According to HSE, MgZn$_{2}$SeTe$_{2}$ [#156] (uniaxially strained by +3.6% along [0001]) has a theoretical smallest direct gap of 1.385 eV.